[HISS+SOC] Al3NiRu2 (Cmmm): DOS within ~0.2 eV of E_F = 0.163 states/eV per atom
[LDA] Y3ZnGa3Ge2 (P-62m): DOS within ~0.2 eV of E_F = 0.363 states/eV per atom
[GGA-PBEsol] BaSI (C2/m): mean atomic volume = 34.9 A^3/atom
[PET-MAD-S 1.6 (machine-learned potential)] dipotassium ditelluride (Pbam), (001) biaxial strain, ε_∥ = -2.4%, ε_⊥ = 0: E_strain = 5.284 meV per atom, average in-plane stress (σ_xx + σ_yy)/2 (tensile > 0) = -1.047 GPa